DFT (PBEsol) predicts that GaLaY2N (P4/mmm) has an incompressibility of 86 GPa.
MACE-MPA-0 (machine-learned potential) gives IrMo2Si3 (P4/mmm) (remark: without LO-TO splitting) a highest optical phonon frequency at Γ of 300 cm⁻¹.
DFT-LDA gives BeBaSi (Pnma) (remark: without LO-TO splitting) a highest optical phonon frequency at Γ of 549 cm⁻¹.
rVV10 predicts that Cl (P21/c) (at 1.5 GPa) has a lowest optical phonon frequency at Γ (imaginary shown as negative) of 80.36 cm⁻¹.
SevenNet-0 (machine-learned potential) predicts that AgCuBa (Amm2) has a highest zone-center phonon frequency of the computed cell of 128.9 cm⁻¹ and a ΔH_mix relative to BaAg2 (P6/mmm) and BaCu2 (P6/mmm) of 29.77 meV per atom.
MACE-MPA-0 (machine-learned potential) predicts that AlCuSO (P2/m) (remark: doubtful: the cell and its end members may not have kept one structure) has a ΔH_mix relative to CuAlO2 (R-3m) and CuAlS2 (R-3m) of 206.9 meV per atom.
HSE06 hybrid DFT gives PdMnHf2 (Fm-3m) an incompressibility of 163 GPa.
Stillinger-Weber (force field) gives Cd5SSe3Te (R3m) (uniaxial [11-20] strain of +2.4%) (remark: without LO-TO splitting) a highest optical phonon frequency at Γ of 349 cm⁻¹.